Calculated properties

Formula	Space group	Case	Method	Remark	Result
AlNb₄	C2/m, monoclinic	-	GGA-PBEsol	-	density of states N(E) averaged over approximately EF ± 0.2 eV 1.013 states/eV per atom; GH 48.51 GPa; Young's modulus (Voigt–Reuss–Hill average) 132.6 GPa; isotropic Poisson ratio (VRH) 0.367; vL (polycrystal) 5.477 km s⁻¹; polycrystalline transverse sound velocity 2.510 km s⁻¹
Li₂Al₂SSe₃	C2, monoclinic	-	HSE06	without LO-TO splitting	maximum zone-center phonon frequency (no LO-TO splitting) 419 cm^-1
TaWN₂	P31m, trigonal	-	GGA-PBEsol	-	volume per atom 11.0 A^3/atom
K₂Na₂PbO₄	C2/m, monoclinic	-	HSE06	-	density 4.315 g/cm^3; avg. NN distance rNN 2.284 Å; a 12.49 Å; unit-cell edge length b 3.540 Å; c lattice constant 8.697 Å; lattice parameter β (conventional cell) 127.7 degrees
NiAs-type PtSn	P63/mmc	+1.5% biaxial strain in the (0001) plane	PET-OMat-S (machine-learned potential)	-	energy difference ΔE with respect to the unstrained lattice 6.314 meV atom⁻¹; mean in-plane stress σ∥ (positive = tensile) 3.072 GPa
InAl₃As₂Sb₂	Cm, monoclinic	-	LAK	doubtful: it includes the strain energy of another functional's geometry	ΔEf -0.33 eV/atom
Mo₂SnS₆	P3̄m1, trigonal	-	PBEsol+DMFT	-	max. long-lived d moment (PM state) 0.173 μB; highest instantaneous on-site magnetic moment of the d electrons 1.829 μB; quasi-particle mass in units of the bare band mass 1.177
SiGe	R-3m	+1% biaxial strain in the (11-20) plane	WC	-	volume per atom 22.1 A^3/atom
YScAuAg	F4̄3m, cubic	-	optB88-vdW	-	density of states N(E) averaged over approximately EF ± 0.2 eV 0.747 states/eV per atom; mean Fermi speed 3.846 10⁵ m/s
AuZn₂Al	I4̄m2, tetragonal	-	TM	-	density of states N(E) averaged over approximately EF ± 0.2 eV 0.361 states/eV per atom; mean Fermi speed 9.777 10⁵ m/s
CaSe₂	Cmcm, orthorhombic	-	HSE06	-	ΔEf -1.28 eV/atom
LuMoO₄I	C2/m, monoclinic	-	GGA-PBEsol	doubtful	low-frequency dielectric constant 11.7